monoclinic FeAgF$_5$ (space group C2/c, #15) by r2SCAN+rVV10 => calculated lowest direct bandgap 1.11 eV
monoclinic AgI$_7$Br$_2$ (space group C2, #5) by HSE06 => calculated lowest direct bandgap 1.72 eV
monoclinic Ga$_2$MnLiO$_5$ (space group C2/m, #12) by r2SCAN+U => calculated lowest direct bandgap 1.74 eV
BaAu2SiS4 (space group I222) by HSE06 => calculated lowest direct bandgap 2.40 eV, theoretical density 5.70 g/cm³
KNaPdO2 (space group Imm2, orthorhombic) by HSE06 => calculated lowest direct bandgap 3.45 eV
monoclinic Hg$_4$Au$_3$Ag$_5$P$_8$ (space group P2/m, #10) by HSE06 => calculated lowest direct bandgap 0.33 eV
hexagonal ordered AgTe$_{0.5}$Se$_{1.5}$ (space group P6$_3$cm, #185) by r2SCAN+rVV10 => calculated lowest direct bandgap 0.72 eV
cubic Lu$_2$BaO$_4$ (space group Fd$\bar{3}$m, #227) by r2SCANh => calculated lowest direct bandgap 4.64 eV, theoretical density 7.83 g/cm³, energy above the convex hull of competing phases 45 meV per atom
orthorhombic Au$_{12}$S$_3$Br$_4$ (space group Fmm2, #42) by r2SCAN+rVV10 => calculated lowest direct bandgap 1.64 eV
trigonal Ti$_2$BaRaS$_6$ (space group P3m1, #156) by HSE06 => calculated lowest direct bandgap 0.85 eV
hexagonal AcLuCl$_6$ (space group P$\bar{6}$, #174) by HSE06 => calculated lowest direct bandgap 5.78 eV
tetragonal AgNaO (space group I4/mmm, #139) by PBE => calculated lowest direct bandgap 1.39 eV